Simulation summary

Crystal	Symmetry	Case	Functional	Remark	Result
shorted Hf0.5Zr0.5O2-based FeCAP (Pca21 phase, (001) orientation) with CoSi2(001) electrodes terminated by silicon	-	8 cation planes thick, ordered alloy, fluorite-type CoSi2 strained to fit the film, abrupt single-domain model, polarization counted from cubic fluorite, with 1/2 O removed and 1/2 F added for each outermost cation at its top interface, polarized away from the top interface	r2SCAN+rVV10	not checked against measurements; the electrode is strained by up to 5.1%; includes any change in the interface's reconstruction	energy change from the stoichiometric interface (relative to O2 and F2 at 0 K, uncorrected) 0.54 eV per O replaced
ruthenium monoaluminide	Pm-3m	Cu_Ru + O_i defect complex, CsCl-type, supercell with 108 lattice sites	PBEsol on rescaled r2SCAN geometries	not checked against measurements; the interaction reaches far, so further shells and periodic images may matter; only an order of magnitude, with no vibrational entropy	log₁₀ Keq for the pairing reaction X + Y ⇌ XY at 100 °C (dilute limit, concentrations normalized per host atom) 1.9; log₁₀ Keq for the pairing reaction X + Y ⇌ XY at 400 °C (dilute limit, concentrations normalized per host atom) 1.5
reaction HF* → F* + H* on Ru/Si-terminated CsCl-type RuSi(110) precovered with 14.4 F per nm²	-	supercell area of 0.97 nm²	rev-vdW-DF2	this method missed its lab check on clean surfaces' barriers; the layer has a lower arrangement that the search missed; the surface itself rearranges; counts from the reactant's rearranged layer; the search may have missed a lower arrangement of the layer; may include a further rebuilding of the surface; the layer is metastable	apparent activation energy relative to the gas-phase reactant 1.19 eV
indium gallium zinc oxide	P2/m	vanadium-for-Ga substitution, Ga and Zn ordered in rows, charge 0, spin 1, about Cs symmetry, nucleus: V with 5 O at 1.89 to 2.14 Å, part of the defect and with the most spin	DD-PBE0 on HSE06 geometries	-	∫(ρ↑ − ρ↓) dV over the atom's Voronoi cell 1.853 electrons
polar orthorhombic Hf0.5Zr0.5O2 (space group Pca2_1) with 6.25% of the cations replaced by Y and 6.25% by P	-	0 GPa, Hf14Zr14Y2P2O64 quasirandom supercell, single configuration	LDA	not checked against measurements	Hill average of the bulk modulus, KH 195 GPa; Hill average of the shear modulus, μH 88 GPa
Hf0.5Zr0.5O2/SiO2 on Si(001)	-	O atom (bonded to 2 Si at 1.63 Å with an angle of 167°; 4.5 Å from the defect's centre; 0.1 Å into the Si from the Si/SiO2 interface at the channel's lower face) at an O vacancy (charge 0; 1.7 Å into the amorphous SiO2 from the SiO2/Hf0.5Zr0.5O2 interface nearest the channel's lower face) in a stack	r2SCAN ΔSCF on HSE06 geometries	atoms' shifts narrowly missed their lab check; one small model of the interface	change in the same atom's O 1s binding energy on introducing the defect -0.03 eV
bond-breaking step N2O* → NO* + nitrogen adatom on ruthenium (0001) with a preadsorbed CH2CHCHCH2 density of 2.0 nm⁻²	-	supercell area of 1.02 nm²	rev-vdW-DF2	-	length of the breaking N-N bond at the TS 1.67 Å; modulus of the imaginary harmonic frequency of the transition structure on a rigid slab 339 1/cm; net Bader charge of the adsorbate at the transition state -1.30 e; ΔE_ZPE‡ for the forward reaction -0.02 eV
amorphous In-Zn-O with In:Zn = 1:2	-	O atom (bonded to 1 In and 3 Zn at 1.96 to 2.23 Å) (the higher in coupling of 2 such), sample 4, generated by quenching, no defect introduced	LAK on r2SCAN geometries	such values missed their lab check; a learned potential made the glass	oxygen-17 quadrupolar coupling C_Q 2.62 MHz